r2SCAN meta-GGA predicts that a nearest-neighbor O_i–H_i pair in α-quartz SiO2 (q = +1) (remark: such values missed their lab check) has an O 1s XPS binding energy shift from the pristine host (initial-state approximation, one atom 0.5 Å away from the defect center) of 3.70 eV, an O 1s XPS binding energy shift from the pristine host (initial-state approximation, one atom 1.7 Å away from the defect center) of 4.75 eV, an O 1s XPS binding energy shift from the pristine host (initial-state approximation, one atom 2.1 Å away from the defect center) of 1.38 eV, an O 1s XPS binding energy shift from the pristine host (initial-state approximation, one atom 2.4 Å away from the defect center) of 0.90 eV, an O 1s XPS binding energy shift from the pristine host (initial-state approximation, one atom 2.6 Å away from the defect center) of 1.30 eV and an O 1s XPS binding energy shift from the pristine host (initial-state approximation, one atom 2.9 Å away from the defect center) of 1.29 eV.
r2SCAN meta-GGA gives a nearest-neighbor O_i–O_i pair in monoclinic HfO2 (q = -2) (remark: such values missed their lab check) an initial-state O 1s core-level binding-energy shift relative to the perfect crystal (single atom 0.7 Å from the defect center, lower value of the 2 inequivalent sites at that distance) of 0.89 eV, an initial-state ΔEB(O 1s) w.r.t. perfect crystal (one atom at r = 0.7 Å from defect center, higher-valued of 2 site types at this r) of 1.03 eV, an initial-state O 1s core-level shift (CLS) in binding energy vs. pristine bulk, mean over 2 atoms 2.3 Å from the defect centre of -0.90 eV, an initial-state O 1s core-level binding-energy shift relative to the perfect crystal (single atom 2.5 Å from the defect center, lower value of the 2 inequivalent sites at that distance) of -0.57 eV, an initial-state ΔEB(O 1s) w.r.t. perfect crystal (one atom at r = 2.5 Å from defect center, higher-valued of 2 site types at this r) of -0.50 eV and an O 1s XPS binding energy shift from the pristine host (initial-state approximation, one atom 2.8 Å away from the defect center) of -0.70 eV.